Within r2SCAN, In<sub>2</sub>O<sub>3</sub> [Ia-3] (bixbyite (Ia-3), shear system (011)[1-11] with the other five stress components relaxed) is found to have an In-O bond length (most elongated bond of this type) under a shear strain of 17.5% of 2.430 Å, an In-O bond length (most elongated bond of this type) under a shear strain of 21% of 2.544 Å, an In-O bond length (most elongated bond of this type) under a shear strain of 24.5% of 2.804 Å and an In-O bond length (most elongated bond of this type) under a shear strain of 28% of 3.066 Å.